Calculated properties

La$_4$FeSi$_5$O$_{18}$ [Pm, No. 6] by DFT-r2SCAN => theoretical bandgap 0.84 eV
(001)-oriented tantalum arsenide surface [I4$_1$md, No. 109] by RPBE => non-dissociative CO$_2$ adsorption energy with the RPBE functional -2.12 eV
BaZnS$_2$ [Pnma, No. 62] by DFT-r2SCAN => E$_{form}$ -1.69 eV/atom
LuZrRu$_2$ [Fm$\bar{3}$m, No. 225] by DFT-r2SCAN => density 11.01 g/cm³, energy relative to competing phases -3 meV per atom, cohesive energy E$_c$ 6.28 eV/atom, electronic density of states at the Fermi level N(E$_F$) 0.39 per eV per atom
HgGeTe [Pnma, No. 62] by r2SCAN+rVV10 => V/N 30.2 Å³ per atom
thallium(I) arsenate [P6$_3$, No. 173] by DFT-r2SCAN => V/N 21.5 Å³ per atom
Ag$_2$Al$_2$TeS$_3$ [C2, No. 5] by DFT-HSE06 => E$_{form}$ -0.78 eV/atom
Ge3P4 [P-43m] by DFT-HSE06 => magnetization M 0.00 μB per atom
ZnMn$_2$Se$_4$ [Fd$\bar{3}$m, No. 227] by DFT-r2SCAN => V/N 21.6 Å³ per atom
tetragonal thallium indium ditelluride, missing tellurium atom by the study of a defect (r2SCAN+rVV10, against HSE06's band edges) => energy of formation of the defect with the Fermi energy at the gap centre, in the growth limit that favours it 1.11 eV
Na32Mn7O28(CO4) [P1] by r2SCAN+U => shear modulus 28 GPa, elastic modulus (E) 72 GPa
Ra2Y2O5 [Pbam] by DFT-r2SCAN => electron density-of-states effective mass 0.46 m0, hole DOS mass 6.69 m0, minimum CB to CB+1 separation ΔE$_{min}$ around the CBM 0.70 eV, electron effective mass in the lightest direction 0.43 m0, electron effective mass in the heaviest direction 0.55 m0, abs(E$_c$↑ − E$_c$↓) 0.00 eV